First-principles data

When an O atom (neighbours Ga at 1.86 Å (which has 4 O), Zn at 1.86 Å (4 O), In at 2.18 Å (6 O)) in a-InGaZnO (In:Ga:Zn = 3:1:2) (sample 6, generated by quenching, no defect introduced, smeared by 1 eV, energy axis anchored to the peak position measured for ZnO) is calculated with LAK with a full core hole on r2SCAN geometries (remark: such values missed their lab check; a learned potential made the glass), the O K-edge absorption threshold (taken at a cross-section of 0.25 Mb) is 532.05 eV, the center of mass of the O K-edge XAS spectrum between 528 and 548 eV is 538.54 eV, the energy position of peak 1 of 2 in the O K-edge X-ray absorption near-edge structure is 534.2 eV and the O K-edge XAS peak position (peak 2 of 2) is 537.7 eV.
We ran LAK with a full core hole on r2SCAN geometries on an O atom (neighbours Ga at 1.95 Å (which has 5 O), Ga at 2.05 Å (5 O), In at 2.19 Å (5 O), In at 2.29 Å (6 O)) in amorphous In-Ga-Zn oxide (In:Ga:Zn = 2:2:1) (defect-free, quenched sample 7, 1 eV broadening, energy scale calibrated to ZnO's measured peak) (remark: such values missed their lab check; a learned potential made the glass) and found that its O K-edge absorption threshold (taken at a cross-section of 0.25 Mb) is 532.16 eV, its center of mass of the O K-edge XAS spectrum between 528 and 548 eV is 538.64 eV, its energy position of peak 1 of 3 in the O K-edge X-ray absorption near-edge structure is 534.7 eV, its O K-edge XAS peak position (peak 2 of 3) is 537.9 eV and its O K-edge absorption peak energy (3rd of 3 peaks) is 542.2 eV.
We ran r2SCAN with a full core hole on the mean spectrum of 8 random O atoms in amorphous Ga-Zn oxide (Ga:Zn = 1:2) (defect-free, quenched sample 7, 1 eV broadening, energy scale calibrated to ZnO's measured peak) (remark: such values missed their lab check; a learned potential made the glass) and found that its O K-edge absorption threshold (taken at a cross-section of 0.25 Mb) is 532.40 eV, its center of mass of the O K-edge XAS spectrum between 528 and 548 eV is 538.69 eV and its O K-edge NEXAFS peak energy (sole peak) is 534.9 eV.
We ran r2SCAN with a full core hole on an O atom (neighbours Ga at 1.81 Å (which has 4 O), Zn at 1.99 Å (4 O), Zn at 2.00 Å (4 O), Zn at 2.20 Å (5 O)) in gallium zinc oxide (amorphous, 1 Ga per 5 Zn) (sample 1, generated by quenching, no defect introduced, smeared by 1 eV, energy axis anchored to the peak position measured for ZnO) (remark: such values missed their lab check; a learned potential made the glass) and found that its O K-edge absorption threshold (taken at a cross-section of 0.25 Mb) is 532.45 eV, its center of mass of the O K-edge XAS spectrum between 528 and 548 eV is 538.63 eV, its energy position of peak 1 of 2 in the O K-edge X-ray absorption near-edge structure is 535.6 eV and its O K-edge XAS peak position (peak 2 of 2) is 543.4 eV.
We ran LAK with a full core hole on r2SCAN geometries on an O atom (neighbours Ga at 1.83 Å (which has 4 O), Ga at 1.84 Å (4 O)) in gallium zinc oxide (amorphous, 5 Ga per 1 Zn) (sample 3, generated by quenching, no defect introduced, smeared by 1 eV, energy axis anchored to the peak position measured for ZnO) (remark: such values missed their lab check; a learned potential made the glass) and found that its O K-edge absorption threshold (taken at a cross-section of 0.25 Mb) is 532.33 eV, its center of mass of the O K-edge XAS spectrum between 528 and 548 eV is 538.06 eV, its energy position of peak 1 of 3 in the O K-edge X-ray absorption near-edge structure is 534.2 eV, its O K-edge XAS peak position (peak 2 of 3) is 537.6 eV and its O K-edge absorption peak energy (3rd of 3 peaks) is 542.3 eV.
We ran r2SCAN with half a core hole on an O atom (neighbours Ga at 1.82 Å (which has 4 O), Ga at 1.93 Å (5 O), In at 2.19 Å (5 O), Zn at 2.31 Å (5 O); 2.58 Å from the defect) at an O vacancy (charge +2; the missing O was bonded to 2 In, 1 Ga and 1 Zn; nearest metals In at 2.3 Å, Zn at 2.3 Å, In at 2.9 Å, Ga at 2.9 Å and Ga at 3.4 Å) in a-InGaZnO (In:Ga:Zn = 2:3:1) (broadening width 1 eV, energies corrected to reproduce the experimental peak in ZnO) (remark: such values missed their lab check; a learned potential made the glass) and found that its O K-edge absorption threshold (taken at a cross-section of 0.25 Mb) is 532.27 eV, its center of mass of the O K-edge XAS spectrum between 528 and 548 eV is 539.40 eV, its energy position of peak 1 of 2 in the O K-edge X-ray absorption near-edge structure is 535.0 eV and its O K-edge XAS peak position (peak 2 of 2) is 538.5 eV.
When an O atom (of a hydroxyl; neighbours In at 2.07 Å (which has 5 O), In at 2.14 Å (6 O); H at 0.976 Å; 0.98 Å from the defect) at interstitial H (charge +1; as a hydroxyl; nearest metals In at 2.6 Å, Ga at 2.6 Å, In at 2.8 Å, In at 3.1 Å and In at 3.1 Å) in amorphous In-Ga-Zn oxide (In:Ga:Zn = 3:2:1) (1 eV broadening, energy scale calibrated to ZnO's measured peak) is calculated with LAK with a full core hole on r2SCAN geometries (remark: such values missed their lab check; a learned potential made the glass; includes a lasting rearrangement of the glass), the O K-edge absorption threshold (taken at a cross-section of 0.25 Mb) is 533.15 eV, the center of mass of the O K-edge XAS spectrum between 528 and 548 eV is 539.31 eV, the energy position of peak 1 of 3 in the O K-edge X-ray absorption near-edge structure is 537.3 eV, the O K-edge XAS peak position (peak 2 of 3) is 538.6 eV and the O K-edge absorption peak energy (3rd of 3 peaks) is 546.5 eV.
We ran LAK with a full core hole on r2SCAN geometries on an O atom (neighbours Ga at 1.89 Å (which has 5 O), In at 2.07 Å (5 O), In at 2.24 Å (5 O)) in a-InGaZnO (In:Ga:Zn = 4:1:1) (sample 5, generated by quenching, no defect introduced, smeared by 1 eV, energy axis anchored to the peak position measured for ZnO) (remark: such values missed their lab check; a learned potential made the glass) and found that its O K-edge absorption threshold (taken at a cross-section of 0.25 Mb) is 531.22 eV, its center of mass of the O K-edge XAS spectrum between 528 and 548 eV is 538.33 eV, its energy position of peak 1 of 3 in the O K-edge X-ray absorption near-edge structure is 533.1 eV, its O K-edge XAS peak position (peak 2 of 3) is 537.2 eV and its O K-edge absorption peak energy (3rd of 3 peaks) is 544.5 eV.